Simulation summary

Crystal & Case & Theory & Remark & ¹⁷O QCC (C_Q) [MHz] \\
\hline
amorphous InGaZnO4 of low density (5.53 g/cm³) & O atom (bonded to 2 Ga and 1 Zn; 3.38 Å from the defect) at interstitial H (charge -1; as a hydroxyl; nearest metals Zn at 2.4 Å, Zn at 2.4 Å, Ga at 2.5 Å, In at 2.9 Å and Ga at 2.9 Å) & LAK on r2SCAN geometries & such values missed their lab check; a learned potential made the glass; metals trap two of the electrons, and in HSE06 such forms are almost never as stable as charge +1; includes a lasting rearrangement of the glass & 5.10 \\